DFT results

Formula & Symmetry & System & Method & Remark & Result \\
\hline
MnNi$_5$ (1 0 0) & Cmmm & film 3.5 angstroms in thickness & DFT-HSE06 & - & work function 4.27 eV \\
PtNiZn3 & C2/c & (001) surface, 8.6 Å film & DFT-r2SCAN & - & density of states within about 0.2 eV of the Fermi level 0.380 states/eV per atom \\
Pt$_2$Ni$_3$Cu & P4/mmm & - & DFT-HSE06 & - & density of states within about 0.4 eV of the Fermi level 0.399 states/eV per atom; spin polarisation near the Fermi level -48.40 %; largest spin moment on one atom 1.285 μB \\
Y$_3$Co$_3$In & Cmcm & - & DFT-r2SCAN & - & lattice constant a 4.301 Å; lattice constant b 10.12 Å; lattice constant c 13.09 Å \\
LuScZrO5 & Cmc21 & neutral Sc vacancy, 32-atom cell & r²SCAN+D3(BJ) & - & net spin moment of the cell 3 μB; largest spin moment on one atom 0.708 μB \\
ScVAsPO$_8$ & Cm & - & DFT-PBEsol & - & volume 11.6 Å³/atom \\
Au$_3$AgSn$_3$ & R$\bar{3}$ & - & DFT-PBEsol & - & density of states within about 0.4 eV of the Fermi level 0.346 states/eV per atom \\
InB$_3$N$_4$ (11$\bar{2}$0) & P3m1 & film 6.9 angstroms in thickness & r²SCAN+SOC & doubtful: it includes the strain energy of another functional's geometry & surface energy -0.82 J/m2 \\
TiBi2FeO6 & R3 & neutral Bi vacancy (site 2 of 2), 30-atom cell & PBEsol+DMFT & - & largest lasting moment of a d shell in the paramagnet 4.713 μB; largest instantaneous moment of a d shell 4.741 μB \\
Mo$_2$Ru$_3$Ni (11$\bar{2}$0) & P3m1 & film 4.1 angstroms in thickness & DFT-r2SCAN & - & density of states within about 0.2 eV of the Fermi level 1.113 states/eV per atom \\
ScZn$_3$GaO$_6$ & R3m & neutral Ga$_\text{Zn}$ defect (site 3 of 3), 33-atom supercell, referenced to the pure elements & DFT-PBEsol & - & formation energy -0.02 eV \\
Hf$_5$ZrP$_2$As$_2$ & Amm2 & - & DFT-HSE06 & - & formation energy -0.96 eV/atom \\
TiCl2 & Fmm2 & sheet, 3 layers & r²SCAN+D3(BJ) & - & ionization energy 4.35 eV \\
AgPbSeF & P4/nmm & - & HISS & - & calculated smallest direct gap 2.737 eV \\
SrIrIn$_6$ & Pmma & neutral V$_\text{Sr}$ defect, 32-atom supercell, referenced to the pure elements & r²SCAN+SOC & doubtful: it includes the strain energy of another functional's geometry & formation energy 2.19 eV \\
MnPd$_{10}$ (0 0 1) & C2/m & film 11.8 angstroms in thickness & DFT-HSE06 & doubtful: it includes the strain energy of another functional's geometry & surface energy 1.59 J/m2 \\